DFT results

With r2SCAN+U, we obtain for triclinic Hg2FeWO6 (space group P-1, triclinic) a calculated minimum direct band gap of 2.10 eV. Calculations on orthorhombic Th2O(PO4)2 (dithorium oxide phosphate) (space group Cmce, orthorhombic) with r2SCAN+rVV10 yield a calculated minimum direct band gap of 5.64 eV. With HSEsol, we obtain for tetragonal ordered Cs0.5K0.5MgBi (space group P4/nmm, tetragonal) a calculated minimum direct band gap of 1.06 eV, a volumetric mass density of 5.05 g/cc and an E_hull (compound itself excluded from the hull) of 1 meV atom⁻¹. Calculations on rhombohedral Tl2TiWO6 (space group R3m, rhombohedral) with DFT-HSE06 yield a calculated minimum direct band gap of 2.72 eV, a volumetric mass density of 9.01 g/cc and an E_hull (compound itself excluded from the hull) of 180 meV atom⁻¹. With HSEsol, we obtain for rhombohedral ordered Sr0.25Ca0.75S (space group R-3m, rhombohedral) a calculated minimum direct band gap of 4.03 eV, a volumetric mass density of 2.97 g/cc and an E_hull (compound itself excluded from the hull) of 9 meV atom⁻¹. With r2SCAN+rVV10, we obtain for monoclinic CuC2O4·2H2O (space group C2/m, monoclinic) a calculated minimum direct band gap of 1.14 eV. With DFT-r2SCAN, we obtain for tetragonal Rb3SiF7 (space group P4/mbm, tetragonal) a calculated minimum direct band gap of 6.82 eV. Calculations on tetragonal ordered AlSb0.5As0.5 (space group P-4m2, tetragonal) with HSEsol yield a calculated minimum direct band gap of 1.28 eV, a volumetric mass density of 4.08 g/cc and an E_hull (compound itself excluded from the hull) of 35 meV atom⁻¹.